Calculated properties

formula  symmetry  case  theory  result
Pb₃Zr₂TiO₉  Amm2, No. 38  -4.5% biaxial strain in the (100) plane, other dimensions held  r²SCAN  me* 1.27 m0
KNi₂O₃  C2/m, No. 12  -  r²SCAN  maximum spin magnetic moment on a single atom 1.230 Bohr magnetons
TiSiO4  R-3m  at 4 GPa  rigid-ion Morse (force field)  volume per atom 19.3 Å^3/atom
BeGeS₃  R3m, No. 160  -0.8% biaxial strain in the (0001) plane  LDA  strain energy 1.816 meV atom⁻¹; mean in-plane stress σ∥ (positive = tensile) -2.118 GPa